Simulation summary

With DLPNO-CCSD(T)/CBS//B3LYP-D4 plus ωB97M-V/SMD solvation, we obtain for the aqueous reaction Si(OH)(CH3)2(OSiH3) + HF → SiF(OH)(CH3)2 + SiH3(OH) (undissociated molecules at 1 mol/L in pure water, no explicit solvent) (remark: checked against only a few measurements; the continuum hydrates HF too weakly) a Gibbs energy of reaction at 25 °C of -33.4 kJ/mol.

Calculations on the transformation of HF plus Si(SiH3)3(OSiH3) into SiF(SiH3)2(OSiH3) plus SiH4 under aqueous conditions (purely implicit solvation in pure water, undissociated molecules at 1 M) with DLPNO-CCSD(T)/CBS//B3LYP-D4 plus ωB97M-V/SMD solvation (remark: checked against only a few measurements; the continuum hydrates HF too weakly) yield a Gibbs energy of reaction at 25 °C of -124.7 kJ/mol.

With LC-ωPBE-D3(BJ)/SMD//B3LYP-D4, we obtain for the transformation of H2O plus Ge(SiH3)(OSiH3)3 into Ge(OH)(OSiH3)3 plus SiH4 under aqueous conditions (purely implicit solvation in pure water, undissociated molecules at 1 M) (remark: checked against only a few measurements) a Gibbs energy of reaction at 25 °C of -16.3 kJ/mol.

Calculations on the transformation of Si(OH)2(CH3)2 plus HF into SiF(OH)(CH3)2 plus H2O under aqueous conditions (purely implicit solvation in pure water, undissociated molecules at 1 M) with r2SCAN-D4/SMD//B3LYP-D4 (remark: checked against only a few measurements; the continuum hydrates HF too weakly) yield a Gibbs energy of reaction at 25 °C of -44.8 kJ/mol.

Calculations on the transformation of H2O plus SiH(OH)2(SiH3) into Si(OH)3(SiH3) plus H2 under aqueous conditions (purely implicit solvation in pure water, undissociated molecules at 1 M) with DLPNO-CCSD(T)/CBS//B3LYP-D4 plus ωB97M-V/SMD solvation (remark: checked against only a few measurements) yield a Gibbs energy of reaction at 25 °C of -89.6 kJ/mol.

Calculations on the aqueous reaction H2O + H8O13Si8 (SMILES O[Si]12O[SiH]3O[SiH]4O[SiH]5O[SiH](O3)O[SiH](O[SiH](O5)O[SiH](O4)O1)O2) → H10O14Si8 (SMILES O[SiH]1O[SiH]2O[SiH]3O[SiH](O1)O[SiH]1O[SiH](O3)O[SiH](O2)O[Si](O)(O)O1) (purely implicit solvation in pure water, undissociated molecules at 1 M) with ωB97M-V/SMD//B3LYP-D4 (remark: checked against only a few measurements) yield a Gibbs energy of reaction at 25 °C of 22.9 kJ/mol and an electronic energy of reaction of -5.3 kJ/mol.

Calculations on the aqueous reaction H2O + Si(OH)3(OSi(OH)(OSi(OH)3)2) → Si(OH)4 + Si(OH)3(OSi(OH)2(OSi(OH)3)) (purely implicit solvation in pure water, undissociated molecules at 1 M) with LC-ωPBE-D3(BJ)/SMD//B3LYP-D4 (remark: checked against only a few measurements) yield a Gibbs energy of reaction at 25 °C of 19.0 kJ/mol.

With r2SCAN-D4/SMD//B3LYP-D4, we obtain for the reaction in water with NH2OH and Ti(OH)3(NHTi(OH)3) as reactants and Ti(OH)3(ONH2) and Ti(OH)3(NH2) as products (purely implicit solvation in pure water, undissociated molecules at 1 M) (remark: checked against only a few measurements) a Gibbs energy of reaction at 25 °C of -110.5 kJ/mol.

With r2SCAN-D4/SMD//B3LYP-D4, we obtain for the aqueous reaction H2O + H16Si10 (SMILES [SiH2]1[SiH]2[SiH2][SiH]3[SiH2][SiH]1[SiH2][SiH]([SiH2]2)[SiH2]3) → H18OSi10 (SMILES O[SiH2][SiH]1[SiH2][SiH]2[SiH2][SiH2][SiH2][SiH]([SiH2]1)[SiH2]2) (purely implicit solvation in pure water, undissociated molecules at 1 M) (remark: checked against only a few measurements) a Gibbs energy of reaction at 25 °C of -24.7 kJ/mol.

With PBE0-D3(BJ)/SMD//B3LYP-D4, we obtain for the aqueous reaction H2O2 + Ge(OH)2(SiH3)2 → Ge(OH)2(OOH)(SiH3) + SiH4 (undissociated molecules at 1 mol/L in pure water, no explicit solvent) (remark: checked against only a few measurements) a Gibbs energy of reaction at 25 °C of -13.9 kJ/mol.

With LC-ωPBE-D3(BJ)/SMD//B3LYP-D4, we obtain for the aqueous reaction H2O + Ge(OH)3(OSiH3) → SiH3(OH) + Ge(OH)4 (undissociated molecules at 1 mol/L in pure water, no explicit solvent) (remark: checked against only a few measurements) a Gibbs energy of reaction at 25 °C of 1.9 kJ/mol.

Calculations on the aqueous reaction SiF2(NH2)2 + H3PO4 → NH3 + SiF2(NH2)(OP(O)(OH)2) (undissociated molecules at 1 mol/L in pure water, no explicit solvent) with PBE0-D3(BJ)/SMD//B3LYP-D4 (remark: checked against only a few measurements) yield a Gibbs energy of reaction at 25 °C of -23.0 kJ/mol.

Calculations on the transformation of CH3C(O)OOH plus SiH3(GeH3) into CH3COOH plus SiH3(OGeH3) under aqueous conditions (purely implicit solvation in pure water, undissociated molecules at 1 M) with r2SCAN-D4/SMD//B3LYP-D4 (remark: checked against only a few measurements) yield a Gibbs energy of reaction at 25 °C of -410.4 kJ/mol.

Calculations on the reaction H2O2 + Al(OH)2(OAl(OH)2(H2O))(H2O) → Al(OH)2(OOH)(H2O) + Al(OH)3(H2O) in water (purely implicit solvation in pure water, undissociated molecules at 1 M) with ωB97M-V/SMD//B3LYP-D4 (remark: checked against only a few measurements) yield a Gibbs energy of reaction at 25 °C of 50.1 kJ/mol and an electronic energy of reaction of 64.4 kJ/mol.

Calculations on the transformation of NH3 plus GeH2(GeH3)2 into H2 plus GeH(NH2)(GeH3)2 under aqueous conditions (purely implicit solvation in pure water, undissociated molecules at 1 M) with ωB97M-V/SMD//B3LYP-D4 (remark: checked against only a few measurements) yield a Gibbs energy of reaction at 25 °C of 34.4 kJ/mol and an electronic energy of reaction of 38.1 kJ/mol.

With ωB97M-V/C-PCM//B3LYP-D4, we obtain for the reaction H2O + [Si(OH)3(BH3)]⁻ = Si(OH)4 + [BH4]⁻ (aqueous, as written) (purely implicit solvation in pure water, undissociated molecules at 1 M) (remark: checked against only a few measurements) a Gibbs energy of reaction at 25 °C of -110.5 kJ/mol.

With DLPNO-CCSD(T)/CBS//B3LYP-D4 plus ωB97M-V/SMD solvation, we obtain for the transformation of NH3 plus SiF(OH)3 into HF plus Si(OH)3(NH2) under aqueous conditions (purely implicit solvation in pure water, undissociated molecules at 1 M) (remark: checked against only a few measurements; the continuum hydrates HF too weakly) a Gibbs energy of reaction at 25 °C of 80.0 kJ/mol.

Calculations on the reaction in water with H2O and Si(OH)3(OGe(OH)3) as reactants and Si(OH)4 and Ge(OH)4 as products (purely implicit solvation in pure water, undissociated molecules at 1 M) with r2SCAN-D4/SMD//B3LYP-D4 (remark: checked against only a few measurements) yield a Gibbs energy of reaction at 25 °C of -5.4 kJ/mol.

Calculations on the transformation of SiHF2(GeH3) plus H2O2 into SiHF2(OGeH3) plus H2O under aqueous conditions (purely implicit solvation in pure water, undissociated molecules at 1 M) with ωB97M-V/C-PCM//B3LYP-D4 (remark: checked against only a few measurements) yield a Gibbs energy of reaction at 25 °C of -478.1 kJ/mol.

Calculations on the aqueous reaction H2O + GeF(GeH3)3 → GeH4 + GeF(OH)(GeH3)2 (undissociated molecules at 1 mol/L in pure water, no explicit solvent) with LC-ωPBE-D3(BJ)/SMD//B3LYP-D4 (remark: checked against only a few measurements) yield a Gibbs energy of reaction at 25 °C of -7.8 kJ/mol.

Calculations on the aqueous reaction Si(NH2)3(NHCH3) + H2O → CH3(NH2) + Si(OH)(NH2)3 (undissociated molecules at 1 mol/L in pure water, no explicit solvent) with r2SCAN-D4/SMD//B3LYP-D4 (remark: checked against only a few measurements) yield a Gibbs energy of reaction at 25 °C of -59.4 kJ/mol.

With ωB97M-V/SMD//B3LYP-D4, we obtain for the aqueous reaction HF + Si(OH)2(OSiH3)(CH2CH2CF3) → SiH3(OH) + SiF(OH)2(CH2CH2CF3) (undissociated molecules at 1 mol/L in pure water, no explicit solvent) (remark: checked against only a few measurements; the continuum hydrates HF too weakly) a Gibbs energy of reaction at 25 °C of -30.4 kJ/mol and an electronic energy of reaction of -25.6 kJ/mol.

Calculations on the transformation of H2O2 plus GeF3(GeH3) into H2O plus GeF3(OGeH3) under aqueous conditions (purely implicit solvation in pure water, undissociated molecules at 1 M) with ωB97M-V/SMD//B3LYP-D4 (remark: checked against only a few measurements) yield a Gibbs energy of reaction at 25 °C of -328.0 kJ/mol and an electronic energy of reaction of -341.6 kJ/mol.

With ωB97M-V/C-PCM//B3LYP-D4, we obtain for the transformation of Si(NH2)3(NHBH2) plus H2O into BH2(NH2) plus Si(OH)(NH2)3 under aqueous conditions (purely implicit solvation in pure water, undissociated molecules at 1 M) (remark: checked against only a few measurements) a Gibbs energy of reaction at 25 °C of -61.0 kJ/mol.

With PBE0-D3(BJ)/SMD//B3LYP-D4, we obtain for the transformation of HF plus SiF2(CH2SiH3)2 into SiH3(CH3) plus SiF3(CH2SiH3) under aqueous conditions (purely implicit solvation in pure water, undissociated molecules at 1 M) (remark: checked against only a few measurements; the continuum hydrates HF too weakly) a Gibbs energy of reaction at 25 °C of -113.4 kJ/mol.

Calculations on the aqueous reaction Si(NH2)3(NHSiH3) + H3PO4 → NH3 + Si(NH2)2(NHSiH3)(OP(O)(OH)2) (undissociated molecules at 1 mol/L in pure water, no explicit solvent) with LC-ωPBE-D3(BJ)/SMD//B3LYP-D4 (remark: checked against only a few measurements) yield a Gibbs energy of reaction at 25 °C of -83.8 kJ/mol.

With LC-ωPBE-D3(BJ)/SMD//B3LYP-D4, we obtain for the transformation of H2O2 plus SiH3(GeH3) into H2O plus SiH3(OGeH3) under aqueous conditions (purely implicit solvation in pure water, undissociated molecules at 1 M) (remark: checked against only a few measurements) a Gibbs energy of reaction at 25 °C of -420.4 kJ/mol.

Calculations on the aqueous reaction HF + Ti(OH)3(NH2) → NH3 + TiF(OH)3 (undissociated molecules at 1 mol/L in pure water, no explicit solvent) with DLPNO-CCSD(T)/CBS//B3LYP-D4 plus ωB97M-V/SMD solvation (remark: checked against only a few measurements; the continuum hydrates HF too weakly) yield a Gibbs energy of reaction at 25 °C of -25.2 kJ/mol.

Calculations on the aqueous reaction H2O + [PH(O)2(OPH(O)(OH))]⁻ → PH(O)(OH)2 + [PH(O)2(OH)]⁻ (purely implicit solvation in pure water, undissociated molecules at 1 M) with ωB97M-V/SMD//B3LYP-D4 (remark: checked against only a few measurements) yield a Gibbs energy of reaction at 25 °C of -2.8 kJ/mol and an electronic energy of reaction of 14.9 kJ/mol.

Calculations on the transformation of SiHF(GeH3)2 plus H2O into SiHF(OH)(GeH3) plus GeH4 under aqueous conditions (purely implicit solvation in pure water, undissociated molecules at 1 M) with PBE0-D3(BJ)/SMD//B3LYP-D4 (remark: checked against only a few measurements) yield a Gibbs energy of reaction at 25 °C of -80.4 kJ/mol.

Calculations on H3PO4 + SiF(OH)3 → H2O + SiF(OH)2(OP(O)(OH)2) in aqueous solution (purely implicit solvation in pure water, undissociated molecules at 1 M) with ωB97M-V/SMD//B3LYP-D4 (remark: checked against only a few measurements) yield a Gibbs energy of reaction at 25 °C of 13.5 kJ/mol and an electronic energy of reaction of -4.9 kJ/mol.

Calculations on the transformation of H2O plus Si(GeH3)(SiH3)2(SiH2OH) into SiH2(OH)2 plus SiH(GeH3)(SiH3)2 under aqueous conditions (purely implicit solvation in pure water, undissociated molecules at 1 M) with r2SCAN-D4/SMD//B3LYP-D4 (remark: checked against only a few measurements) yield a Gibbs energy of reaction at 25 °C of -95.7 kJ/mol.